hydroxylated β-Ga2O3(010) at a terminal OH coverage of 5.8 nm⁻² and a bridging OH coverage of 5.8 nm⁻², surface Ga atom (bonded to 6 O; 3.2 Å below the surface's top heavy atom; one of 4 alike) by PBEsol ΔSCF on r²SCAN+rVV10 geometries (remark: its lab check passed, but had no case like this; its calibration, in a metal, may not carry over) => Ga 2p3/2 photoelectron peak position on a vacuum-referenced binding-energy scale calibrated with one experimental line 1122.24 eV
a-InGaZnO4 (6.9 OH/nm²), surface Ga atom (bonded to 3 O, and to N of the adsorbate; 1.0 Å below the adsorbate-free surface's top heavy atom) beside the adsorbed product of the step O-H* + Ti(NMe2)4 → O-Ti(NMe2)3* + HNMe2, coverage 0.86 per nm² by HSE06 ΔSCF on r²SCAN+rVV10 geometries (remark: its lab check passed, but had no case like this; one small patch, and a learned potential made the glass; the surface is metastable, as it has a lower form; its calibration, in a metal, may not carry over; the product may have lower forms) => Ga 2p3/2 binding energy (referenced to the vacuum level of the adsorbate-free surface, calibrated to one measured line) 1122.04 eV